Calculated properties

We ran r2SCAN on monoclinic Al14P8Te9 in P2_1, no. 4 and found that its magnetization M is 0.00 μB/atom.
When monoclinic Tl2Cd2GaTa3O14 in C2/m, no. 12 is calculated with r2SCAN+rVV10, the magnetization M is 0.00 μB/atom.
We ran HSE06 on tetragonal hafnium tungsten nitride Hf11WN16 in P-4, no. 81 and found that its magnetization M is 0.00 μB/atom.
When rhombohedral barium chromium sulfide Ba3Cr2S6 in R-3c, no. 167 is calculated with r2SCAN, the magnetization M is 0.00 μB/atom.
We ran r2SCAN on rhombohedral Ni4In2RhSbO12 in R3, no. 146 (remark: the magnetic order is undecided) and found that its magnetization M is 0.30 μB/atom.
When monoclinic calcium molybdenum rhenium oxide Ca2MoRe2O12 in C2/c, no. 15 is calculated with r2SCAN, the magnetization M is 0.00 μB/atom.
We ran HSE06 on orthorhombic Li4ZnTeO6 in Fddd, no. 70 and found that its magnetization M is 0.00 μB/atom.
We ran r2SCAN on hexagonal iridium molybdenum nitride Ir2Mo4N3 in P6_3/mmc, no. 194 and found that its magnetization M is 0.00 μB/atom.
When orthorhombic Sc-Ni compound ScNi3 in Pmc2_1, no. 26 is calculated with r2SCAN (remark: the magnetic order is undecided), the magnetization M is 0.16 μB/atom.
We ran r2SCAN on trigonal strontium ruthenium oxide Sr6Ru5O18 in P3, no. 143 and found that its magnetization M is 0.07 μB/atom.
When cubic lead rhenium oxide Pb4Re6O19 in I23, no. 197 is calculated with r2SCAN, the magnetization M is 0.00 μB/atom.
We ran r2SCAN+rVV10 on tetragonal TaSiTe in P4/nmm, no. 129 and found that its magnetization M is 0.00 μB/atom.